Calculations on nitrogen diffusing interstitially in tetragonal WSi₂ (tungsten silicide) (#139) ((001) in-plane diffusion, highest-lying saddle configuration, nitrogen neighboured by 2 Si and 2 W) with r²SCAN (remark: rough, from a coarse k-mesh) yield a relaxation volume of 12.2 Å³.

With r²SCAN, we obtain for boron-site magnesium complexed with a nitrogen vacancy defect in c-boron nitride (charge-state-specific ground-state geometry) (remark: not checked against measurements) a relaxation volume (charge +1, Fermi level at the valence band top) of 7.7 Å³, a relaxation volume (charge +1, Fermi level at the conduction band bottom) of 8.2 Å³, a slope of the formation energy with tensile biaxial strain in the (001) plane (charge +1, Fermi level at the valence band top) of -296 meV/%, a slope of the formation energy with tensile strain under uniaxial stress along [110] (charge +1, Fermi level at the valence band top, minimum over orientations) of -187 meV/% and a slope of the formation energy with tensile strain under uniaxial stress along [110] (charge +1, Fermi level at the valence band top, maximum over orientations) of -111 meV/%.

Calculations on interstitial lanthanum in hexagonal germanium oxide (at the global minimum of its migration energy profile) with r²SCAN (remark: a rival form or path lies close; depends on the cell's size; not checked against measurements) yield a relaxation volume (charge +3, Fermi level at the valence band top) of 24.6 Å³ and a relaxation volume (charge +3, Fermi level at the conduction band bottom) of 44.6 Å³.

With r²SCAN, we obtain for gallium-site silicon complexed with gallium-site zinc in CuAu-I ordered InGaAs₂ (ordered alloy, ground-state structure in each charge state) (remark: not checked against measurements) a relaxation volume (charge 0) of -4.8 Å³, a slope of the formation energy with tensile biaxial strain in the (001) plane (charge 0) of 16 meV/%, a slope of the formation energy with tensile strain under uniaxial stress along [100] of the tetragonal cell (charge 0, minimum over orientations) of 7 meV/% and a slope of the formation energy with tensile strain under uniaxial stress along [100] of the tetragonal cell (charge 0, maximum over orientations) of 9 meV/%.